Computed values

formula  symmetry  system  theory  remark  result  expt.
Pb2HfTiO6  Amm2, no. 38  -  HSE06 hybrid DFT  -  calculated electronic band gap 3.84 eV  -
ordered Sc0.5Ga0.5N  P-4m2, no. 115  +3% [100] uniaxial strain  PET-OMat-S (machine-learned potential)  -  strain energy per atom 6.429 meV atom⁻¹; longitudinal stress in uniaxial tension (+) or compression (−) 5.116 GPa  -
Sr2ScTaO6  R-3, no. 148  -  PBE0  -  calculated electronic band gap 5.84 eV  -
Sr2AlTaO6  P4/mmm  -  revPBE  -  calculated minimum direct band gap 1.732 eV  -
Ga5AlP3As3  Pm, no. 6  +3.6% (010) biaxial strain  GFN1-xTB (tight binding)  -  strain energy per atom 22.65 meV atom⁻¹; direction-averaged in-plane stress σ_ip (positive for tension) 4.223 GPa  -
rock-salt HfN  Fm-3m, no. 225  -  DFT (PBEsol)  -  electronic density of states near the Fermi level (within about 0.2 eV) 0.300 states/eV per atom; mean Fermi speed 11.01 10⁵ m/s; G_Hill 171.9 GPa; Hill Young's modulus E_H 431.0 GPa; C11 649.0 GPa; C12 112.6 GPa  shear modulus 202 GPa (cubic), Young's modulus 498 GPa (rock salt, orientation average from single-crystal elastic constants), C11 679 GPa (rock salt), C12 119 GPa (rock salt)
Ag2In  P6_3/mmc, no. 194  external pressure of 6 GPa  revTPSS  -  electronic density of states near the Fermi level (within about 0.2 eV) 0.193 states/eV per atom  -
Cd4S3Se  Cm  -4.5% biaxial strain in the (001) plane  Stillinger-Weber (force field)  -  strain energy per atom 42.44 meV atom⁻¹; direction-averaged in-plane stress σ_ip (positive for tension) -6.241 GPa  -
Sn2SSe  P3m1  on the lattice of Pb2SSe  SevenNet-0 (machine-learned potential)  -  lowest optical phonon frequency at Γ (imaginary shown as negative) 26.05 cm⁻¹  -
Fe2S3  R-3c, no. 167  uniaxially strained by +3% along [0001], zero transverse strain  DFT (PBE)  doubtful  electronic density of states near the Fermi level (within about 0.2 eV) 0.639 states/eV per atom  -
Cs4HfZrI12  R-3m  +2% biaxial strain in the (10-10) plane  DFT (PBEsol)  -  strain energy per atom 2.067 meV atom⁻¹; direction-averaged in-plane stress σ_ip (positive for tension) 0.365 GPa  -
PbBi  Pm-3m, no. 221  -  PBE+D3  -  cell volume per atom 32.0 Å³/atom  -
CoZnO2  P1, no. 1  in the unit cell of MnZnO2  DFT (PBE)  -  ⟨d_NN⟩ 2.002 Å; mean distance d_avg of the 4 nearest atoms from the Co site 2.010 Å  -
GeBiGaTe4  R3m, no. 160  -  rev-vdW-DF2  -  electronic density of states near the Fermi level (within about 0.2 eV) 0.285 states/eV per atom  -
ZrSi  P6_3/mmc, no. 194  +0.8% (0001) biaxial strain  DFT-LDA  -  strain energy per atom 1.024 meV atom⁻¹; direction-averaged in-plane stress σ_ip (positive for tension) 1.166 GPa  -
Ti3Cr2N5  C2/m  -  MACE-MPA-0 (machine-learned potential)  -  bulk modulus B 236 GPa  -